- hexagonal La2O3 [P-3m1], vanadium (V, which isn't a vacancy) on La's site: DD-RSH-CAM (remark: this method missed its lab check on levels) zero phonon line (hole capture at charge 0) 3.30 eV, relaxation energy (hole capture at charge 0) 1.56 eV, mean phonon energy (hole capture at charge 0) 73 meV, lower bound on the Huang Rhys factor (hole capture at charge 0) 21.4, classical barrier to nonradiative capture (hole capture at charge 0) 0.49 eV, emission peak if radiative (hole capture at charge 0) 1.74 eV
- clean (0001) surface of ruthenium, reaction Ru(tmm)(CO)3 → Ru(tmm)(CO)2* + CO* (Ru(tmm)(CO)3 = tricarbonyl(trimethylenemethane)ruthenium) at a full inhibitor layer of butylamine (bound by BuNH2 → C4H10N* + ½ H2; 2.5 per nm²), less one molecule per cell,, 10 Pa gas pressure, 1.57 nm² cell: transition-state theory on rev-vdW-DF2//r²SCAN+rVV10 (remark: not checked against measurements; the product can fall back, so it assumes a further step that takes 1 s; with estimated vibrations) log10 of the net rate per site in s⁻¹, ignoring competing reactions (150 °C) 2.1, log10 of the net rate per site in s⁻¹, ignoring competing reactions (250 °C) 1.7, log10 of the net rate per site in s⁻¹, ignoring competing reactions (350 °C) 1.4
- 4H-carborundum, Co_Si, at a hexagonal (h) Si lattice site, total spin moment 3 μB in the 0 charge state and 4 μB in the -1 charge state, a metastable rather than ground state in the 0 charge state: DFT-HSE06 (remark: the spin is unsure; such barriers missed their lab check, and real ones can be far lower) Marcus capture barrier (hole capture at charge -1) 0.30 eV
- Sc-doped wurtzite AlN with Sc on 41.7% of cation sites, (0001) film, +3% biaxial strain, one Al28Sc20N48 SQS: DFT-PBEsol (remark: the same calculation in r2SCAN+rVV10 missed its lab check; functionals disagree widely) electromechanical coupling kt² 79.8 %
- V/1H-MoS2 monolayer with one upper-face S monovacancy (one V atom, no substrate): RPBE on r²SCAN+rVV10 geometries (remark: the same calculation in r2SCAN+rVV10 missed its lab check) binding energy (at its deepest site, against the free atom, positive if bound) 3.63 eV, energy relative to the free atom (at the transition state for passing through) -0.23 eV, energy relative to an adatom on the pristine sheet (at its deepest site) -1.61 eV, energy relative to an adatom on the pristine sheet (at the transition state for passing through) 1.79 eV
- 3 Ru atoms clustered on an α-cristobalite SiO2(101) surface having 4.9 single surface hydroxyls (one OH per Si) per nm², lowest total energy among the structures sampled, no cluster-surface reaction: DFT-PBEsol (remark: the same calculation in r2SCAN+rVV10 missed its lab check; may include a change of the surface itself; rests on an intact structure that is metastable against reacting with the surface; the flat form isn't level) binding energy per atom against isolated adatoms (positive if bound) 2.22 eV, energy to detach one atom as an isolated adatom 3.65 eV
- HfO2 [Pca21], Lu on Hf's site, net spin 1 μB at charge 0 and 0 μB at charge -1: DD-r²SCAN (remark: the same atoms are lower as another defect; from an extrapolated curve; such barriers missed their lab check, and real ones can be far lower) classical capture barrier from the configuration-coordinate curves (hole capture at charge -1) 0.00 eV, Marcus capture barrier (hole capture at charge -1) 0.01 eV
- Cu2O(100) model of the Cu native oxide, with 5.6 bridging OH sites per nm², reaction BuPO3H2 → O2P(OH)Bu* + H* (by O-H scission; BuPO3H2 = butylphosphonic acid), 10 Pa gas pressure, 1.43 nm² cell: transition-state theory on optB88-vdW//r²SCAN+rVV10 (remark: r2SCAN+rVV10 missed its lab check on sticking probabilities; a lower path may exist; with estimated vibrations) log10 of the rate constant of the reaction from the adsorbed state in s⁻¹ (250 °C) 7.8